With r2SCAN, we obtain for Nb2CrB2 (P4/mbm) an electronic DOS in a window of about ±0.4 eV centered on the Fermi energy of 0.319 states/eV per atom.